crystal	symmetry	functional	result
Ba$_{2}$PrInSe$_{5}$ (barium praseodymium indium selenide)	No. 36	r2SCAN+rVV10	D$_{calc}$ 5.58 g/cm3; formation energy with respect to competing phases -12 meV per atom
Sm$_{2}$Dy$_{3}$Ga$_{4}$ intermetallic	No. 14	r2SCAN	D$_{calc}$ 7.80 g/cm3; formation energy with respect to competing phases -4 meV per atom; density of states at the Fermi level 0.67 per eV per atom